DFT results

Formula, Space group, System, Theory, Result
tetragonal CoMo₂Ta₃, P4/mmm, -, r²SCAN, formation energy -0.1 eV/atom
orthorhombic CdMg₂CaO₄, Cmmm, -, HSE, formation energy -2.3 eV/atom
hexagonal Hf₂S, P6₃/mmc, -2.4% biaxial strain in the (10-10) plane, HSE12s+SOC, "density of states within about 0.2 eV of the Fermi level 0.307 states/eV per atom; energy relative to the unstrained cell 21.19 meV/atom; mean in-plane stress, positive in tension -7.158 GPa"
orthorhombic PbHf₂SiO₈, Cmm2, on the lattice of Hf2SnSiO8, r²SCAN, mean distance to the nearest neighbour 1.899 Å; mean distance from the Pb site to its 6 nearest neighbours 2.132 Å
rhombohedral ZnSc₂GeO₆, R3, +1.8% shear strain between [11-20] and [1-100], HSE06+BSE, refractive index at 589 nm with excitons 2.128
WTe2O8, P-3m1, -, r2SCAN+rVV10, density of states within about 0.4 eV of the Fermi level 0.216 states/eV per atom
triclinic Al₅Mg, P1, -, GGA-PBEsol, volume 17 Å³/atom
rhombohedral LiGeNO, R3m, -, TASK, mean electron effective mass 0.31 m_e